Simulation summary

CsIrS2(11-20) (space group P63/mmc), 3.8-Å-thick slab
functional: r²SCAN
E_surf: 0.45 J/m^2

InAl3PAs3(11-20) (space group R3m), 8.1-Å-thick slab
functional: r²SCAN
E_surf: 0.80 J/m^2

strontium arsenide(010) (space group Immm), 8.9-Å-thick slab
functional: PBEsol
E_surf: 0.44 J/m^2

Nb5Ir4Pd(110) (space group P4/mmm), 6.0-Å-thick slab
functional: LDA
remark: doubtful: it includes the strain energy of another functional's geometry
E_surf: 3.18 J/m^2

Ru2CoCuAl2 (space group P4/mmm), (110) surface, 8.2 Å film
functional: HSE06
remark: doubtful: it includes the strain energy of another functional's geometry
E_surf: 2.10 J/m^2

Ru2ZnAl3(101) (space group P4/mmm), 5.8-Å-thick slab
functional: HSE06
remark: doubtful: it includes the strain energy of another functional's geometry
E_surf: 2.51 J/m^2

Ba2Bi(100) (space group I4/mmm), 10.4-Å-thick slab
functional: r²SCAN
E_surf: 0.38 J/m^2

Ti4RuCoCu2 (space group P4mm), (110) surface, 4.3 Å film
functional: PBEsol
E_surf: 2.03 J/m^2

barium tellurate(001) (space group P21/c), 13.5-Å-thick slab
functional: PBEsol+D3(BJ)
remark: doubtful: it includes the strain energy of another functional's geometry
E_surf: 0.72 J/m^2

Ta2Pd4Au3(001) (space group C2/m), 16.3-Å-thick slab
functional: r²SCAN+SOC
remark: doubtful: it includes the strain energy of another functional's geometry
E_surf: 1.72 J/m^2

Pt2AgB(11-20) (space group R3m), 7.6-Å-thick slab
functional: r²SCAN
E_surf: 1.40 J/m^2

BaMg2Si2 (space group I4/mmm), (100) surface, 11.5 Å film
functional: r²SCAN+SOC
E_surf: 0.97 J/m^2

SrHgSn(11-20) (space group P63mc), 9.8-Å-thick slab
functional: HSE03
remark: doubtful: it includes the strain energy of another functional's geometry
E_surf: 0.68 J/m^2

SrNi2Ga2(010) (space group Fddd), 7.8-Å-thick slab
functional: HSE06
remark: doubtful: it includes the strain energy of another functional's geometry
E_surf: 1.04 J/m^2

BaCoO2(10-10) (space group P3121), 11.5-Å-thick slab
functional: HSE06
E_surf: 0.73 J/m^2

KLiO(001) (space group Cmce), 12.8-Å-thick slab
functional: LDA
remark: doubtful: it includes the strain energy of another functional's geometry
E_surf: 0.97 J/m^2